Computed values

r2SCAN-D4//ωB97X-D3(BJ) gives the pre-reactive complex for gas-phase ligand exchange between AlH(CH3)2 and AlI3 to form Al(CH3)2I and AlHI2 (singlet) (remark: not checked against measurements) an enthalpy at 298 K relative to the separated reactants of -100.2 kJ/mol.

PW6B95-D3(BJ)//ωB97X-D3(BJ) gives the product-side complex on the gas-phase ligand-exchange pathway from AlH(CH3)2 + Si2H6 to AlH2(CH3) + CH3SiH2SiH3 (singlet) (remark: not checked against measurements) an enthalpy at 298 K relative to the separated reactants of -28.1 kJ/mol.

ωB97M-V//ωB97X-D3(BJ) predicts that the reactant complex of the gas-phase abstraction Cu(iPr-amd) + Cl → Cu(CH3CH(CH3)NC(CH3)NC(CH3)CH3) + HCl (doublet; iPr-amd: N,N'-diisopropylacetamidinate) (remark: not checked against measurements) has an enthalpy at 298 K relative to the separated reactants of -324.6 kJ/mol.

r2SCAN-D4//ωB97X-D3(BJ) gives the precomplex for the vapor-phase conversion of Al(CH3)3 and Si(OOH)(OSiH3)3 into Al(OOSi(OSiH3)3)(CH3)2 and CH4 (singlet; second reactant: a molecular model of a hydroperoxide; surface modeled: silica) (remark: not checked against measurements) an enthalpy at 298 K relative to the separated reactants of -79.7 kJ/mol.

ωB97M-V//ωB97X-D3(BJ) gives the reactant complex of the gas-phase oxidative addition Ru(tmm)(CO)2 + SiH2Cl2 → Ru(SiH2Cl)(tmm)Cl(CO)2 (singlet; tmm: trimethylenemethane) (remark: not checked against measurements) an enthalpy at 298 K relative to the separated reactants of -132.0 kJ/mol.

ωB97M-V//ωB97X-D3(BJ) gives an intermediate of the gas-phase ligand exchange Pt(MeCp)(CH3)3 + AlH3 → PtH(MeCp)(CH3)2 + AlH2(CH3) (singlet, with both the old and the new bonds) (remark: not checked against measurements) an enthalpy at 298 K relative to the separated reactants of -23.4 kJ/mol.

PBE0-D3(BJ)//ωB97X-D3(BJ) predicts that the product complex of the gas-phase protolysis Ti(N(CH3)2)3Cp + HCl → Ti(N(CH3)2)2CpCl + HN(CH3)2 (singlet) (remark: not checked against measurements) has an enthalpy at 298 K relative to the separated reactants of -91.8 kJ/mol.

ωB97M-V//ωB97X-D3(BJ) gives the reactant complex (RC) for WF6 + (CH3)3CNH2 → W((CH3)3CNH)F5 + HF (protolysis, gas phase) (singlet) (remark: not checked against measurements) an enthalpy at 298 K relative to the separated reactants of -51.7 kJ/mol.

r2SCAN-D4//ωB97X-D3(BJ) predicts that the product complex of the gas-phase ligand exchange AlF3 + Zn(C2H5)2 → Al(C2H5)F2 + Zn(C2H5)F (singlet) (remark: not checked against measurements) has an enthalpy at 298 K relative to the separated reactants of -134.6 kJ/mol.

PW6B95-D3(BJ)//ωB97X-D3(BJ) predicts that the reactant complex of the gas-phase oxidative addition Rh(acac) + CH3OH → RhH(CH3O)(acac) (triplet; acac: acetylacetonate) (remark: not checked against measurements; a ground state's spin is unsure) has an enthalpy at 298 K relative to the separated reactants of -66.0 kJ/mol.

PBE0-D3(BJ)//ωB97X-D3(BJ) predicts that an intermediate in the gas-phase exchange of ligands between Ga(CH3)3 and AlI3 to give Ga(CH3)2I and Al(CH3)I2 (singlet, with both the old and the new bonds) (remark: not checked against measurements) has an enthalpy at 298 K relative to the separated reactants of -96.6 kJ/mol.

ωB97M-V//ωB97X-D3(BJ) gives the reactant complex (RC) for WF6 + HN(CH3)2 → W(N(CH3)2)F5 + HF (protolysis, gas phase) (singlet) (remark: not checked against measurements) an enthalpy at 298 K relative to the separated reactants of -62.5 kJ/mol.

r2SCAN-D4//ωB97X-D3(BJ) predicts that the post-abstraction complex for GaF3 + H → GaF2 + HF (gas phase) (doublet) (remark: not checked against measurements) has an enthalpy at 298 K relative to the separated reactants of -98.1 kJ/mol.

PW6B95-D3(BJ)//ωB97X-D3(BJ) predicts that the product complex of the gas-phase abstraction MoBr4 + SiH3 → MoBr3 + SiH3Br (quartet) (remark: not checked against measurements) has an enthalpy at 298 K relative to the separated reactants of -126.4 kJ/mol.

r2SCAN-D4//ωB97X-D3(BJ) predicts that the reactant complex of the gas-phase abstraction Rh(Me-amd)(CO)2 + H → Rh(CH3NC(CH2)NCH3)(CO)2 + H2 (doublet; Me-amd: N,N'-dimethylacetamidinate) (remark: not checked against measurements) has an enthalpy at 298 K relative to the separated reactants of -122.6 kJ/mol.

PW6B95-D3(BJ)//ωB97X-D3(BJ) gives the reactant complex of the gas-phase ligand exchange Si(CH3)4 + AlCl3 → SiCl(CH3)3 + Al(CH3)Cl2 (singlet) (remark: not checked against measurements) an enthalpy at 298 K relative to the separated reactants of -37.3 kJ/mol.

PW6B95-D3(BJ)//ωB97X-D3(BJ) predicts that the reactant-side complex along the gas-phase abstraction path from RhCl(PF3)2 + CH3 to Rh(PF3)2 + CH3Cl (doublet) (remark: not checked against measurements) has an enthalpy at 298 K relative to the separated reactants of -108.4 kJ/mol.

PW6B95-D3(BJ)//ωB97X-D3(BJ) gives the reactant complex of the gas-phase protolysis Ru(EtCp)(dmpd) + HCl → Ru(dmpd)Cl + EtCpH (singlet; EtCpH: 1-ethylcyclopentadiene, dmpd: 2,4-dimethylpentadienyl) (remark: not checked against measurements) an enthalpy at 298 K relative to the separated reactants of -32.8 kJ/mol.

PBE0-D3(BJ)//ωB97X-D3(BJ) predicts that the reactant complex of the gas-phase reaction MoO2Br2 + Si(OH)(OSiH3)3 → MoO2(OSi(OSiH3)3)Br + HBr (singlet; second reactant: a molecular model of a lone silanol; surface modeled: silica) (remark: not checked against measurements) has an enthalpy at 298 K relative to the separated reactants of -44.0 kJ/mol.

ωB97M-V//ωB97X-D3(BJ) predicts that the post-abstraction complex for MoO2F2 + H → MoO2F + HF (gas phase) (doublet) (remark: not checked against measurements) has an enthalpy at 298 K relative to the separated reactants of -72.3 kJ/mol.

r2SCAN-D4//ωB97X-D3(BJ) predicts that the reactant complex of the gas-phase silylation Ti(N(CH3)2)4 + SiH4 → Ti(N(CH3)2)3(SiH3) + HN(CH3)2 (singlet) (remark: not checked against measurements) has an enthalpy at 298 K relative to the separated reactants of -7.3 kJ/mol.

PW6B95-D3(BJ)//ωB97X-D3(BJ) gives the product-side complex on the gas-phase ligand-exchange pathway from ReCl5 + Si2H6 to ReHCl4 + SiH3SiH2Cl (triplet) (remark: not checked against measurements; strong spin-orbit coupling is left out) an enthalpy at 298 K relative to the separated reactants of -57.2 kJ/mol.

PBE0-D3(BJ)//ωB97X-D3(BJ) gives the reactant-side complex along the gas-phase abstraction path from ZnCl2 + SiCl3 to ZnCl + SiCl4 (doublet) (remark: not checked against measurements) an enthalpy at 298 K relative to the separated reactants of -21.6 kJ/mol.

ωB97M-V//ωB97X-D3(BJ) gives an intermediate of the gas-phase protolysis Ru(dmpd)2 + HCl → Ru(dmpd)Cl + Hdmpd (singlet, whose only reacting bonds are the old Ru-C and the new H-C; Hdmpd: 2,4-dimethyl-1,3-pentadiene, dmpd: 2,4-dimethylpentadienyl) (remark: not checked against measurements) an enthalpy at 298 K relative to the separated reactants of 34.2 kJ/mol.

r2SCAN-D4//ωB97X-D3(BJ) predicts that the prereactive complex in the gas-phase abstraction reaction of H atoms with In(CH3)3 forming In(CH2)(CH3)2 and H2 (doublet) (remark: not checked against measurements) has an enthalpy at 298 K relative to the separated reactants of -68.9 kJ/mol.

PBE0-D3(BJ)//ωB97X-D3(BJ) predicts that the product-side complex on the gas-phase ligand-exchange pathway from HfI4 + Al(CH3)3 to Hf(CH3)I3 + Al(CH3)2I (singlet) (remark: not checked against measurements) has an enthalpy at 298 K relative to the separated reactants of -63.3 kJ/mol.

r2SCAN-D4//ωB97X-D3(BJ) predicts that the product complex of the gas-phase protolysis Rh(CH2CHCH2)(CO)2 + HI → RhI(CO)2 + CH3CHCH2 (singlet) (remark: not checked against measurements) has an enthalpy at 298 K relative to the separated reactants of -117.2 kJ/mol.

PBE0-D3(BJ)//ωB97X-D3(BJ) gives the reactant adduct in the vapor-phase protolysis step WOCl4 + N2H4 → WO(NH2NH)Cl3 + HCl (singlet) (remark: not checked against measurements) an enthalpy at 298 K relative to the separated reactants of -97.8 kJ/mol.

PW6B95-D3(BJ)//ωB97X-D3(BJ) gives the reactant complex of the gas-phase insertion SiH(N(CH3)2)3 + SiH2 → CH3N(CH3)Si(N(CH3)2)(SiH3)N(CH3)CH3 (singlet) (remark: not checked against measurements) an enthalpy at 298 K relative to the separated reactants of -124.6 kJ/mol.

ωB97M-V//ωB97X-D3(BJ) gives the reactant complex of the gas-phase ligand exchange WOCl4 + Al(N(CH3)2)3 → WO(N(CH3)2)Cl3 + Al(N(CH3)2)2Cl (singlet) (remark: not checked against measurements) an enthalpy at 298 K relative to the separated reactants of -109.7 kJ/mol.

PW6B95-D3(BJ)//ωB97X-D3(BJ) gives the reactant complex of the gas-phase ligand exchange Pt(MeCp)(CH3)3 + AlH3 → PtH(CH3)3 + AlH2(MeCp) (singlet) (remark: not checked against measurements) an enthalpy at 298 K relative to the separated reactants of -39.3 kJ/mol.

ωB97M-V//ωB97X-D3(BJ) predicts that an intermediate of the gas-phase insertion HfCl4 + SiF2 → Hf(SiClF2)Cl3 (singlet, with both the old and the new bonds) (remark: not checked against measurements) has an enthalpy at 298 K relative to the separated reactants of -50.8 kJ/mol.